{"formula": "amorphous InGaZnO4 (cooled at 3 K/ps)", "case": "O atom (bonded to 3 In; 3.09 Å from the defect) at an O vacancy holding one H (charge -1; as H on metal; the missing O was bonded to 1 In and 2 Ga; nearest metals Ga at 1.6 Å, In at 1.6 Å, Ga at 2.2 Å, In at 3.1 Å and Ga at 3.6 Å)", "xc": "r2SCAN meta-GGA", "remark": "such values missed their lab check; a learned potential made the glass; metals trap two of the electrons, and in HSE06 such forms are almost never as stable as charge +1", "¹⁷O QCC (C_Q) [MHz]": 5.24, "η (EFG)": 0.51}